We ran DFT (PBEsol) on Ag4InBi3Sb4 (Pm, #6) (in the Ag4InSn3Sb4 lattice) (remark: without LO-TO splitting) and found that its ω_max(Γ) is 157 cm⁻¹. When WAu6Sn (P4/mmm, #123) is calculated with PET-OMat-S (machine-learned potential) (remark: without LO-TO splitting), the ω_max(Γ) is 130 cm⁻¹. We ran MACE-MPA-0 (machine-learned potential) on NiAu2Zn (P4/mmm, #123) (remark: without LO-TO splitting) and found that its ω_max(Γ) is 174 cm⁻¹. When BiAuF6 (Fm-3m, #225) is calculated with DFT (PBEsol) (remark: doubtful: a missing or small moment may come from starting with too little spin, or none; without LO-TO splitting), the ω_max(Γ) is 420 cm⁻¹. When Sc3AlPb (Pm-3m) is calculated with DFT (PBEsol) (remark: without LO-TO splitting), the ω_max(Γ) is 443 cm⁻¹. We ran DFT (PBEsol) on Ta2MoWC3 (R3m, #160) (remark: without LO-TO splitting) and found that its ω_max(Γ) is 696 cm⁻¹. We ran r2SCAN meta-GGA on KCaI2Br (P1, #1) (+3% biaxial strain in (001), no Poisson relaxation) (remark: without LO-TO splitting) and found that its ω_max(Γ) is 185 cm⁻¹. We ran r2SCAN meta-GGA on Ag2Ga2S3Te (C2, #5) (ε_biax = +1.5% in the (010) plane) (remark: without LO-TO splitting) and found that its ω_max(Γ) is 336 cm⁻¹. When HfZr3Sn2N2 (P3m1, #156) is calculated with MACE-MPA-0 (machine-learned potential) (remark: without LO-TO splitting), the ω_max(Γ) is 447 cm⁻¹. When Rb2InH5 (I4mm, #107) is calculated with HISS (remark: without LO-TO splitting), the ω_max(Γ) is 1661 cm⁻¹. When FeMn3B2 (Fmm2, #42) (+2% biaxial strain in (001), no Poisson relaxation) is calculated with r2SCAN meta-GGA (remark: without LO-TO splitting), the ω_max(Γ) is 594 cm⁻¹. We ran PET-MAD-S 1.6 (machine-learned potential) on BaMgPt2In (I-4m2, #119) (remark: without LO-TO splitting) and found that its ω_max(Γ) is 235 cm⁻¹.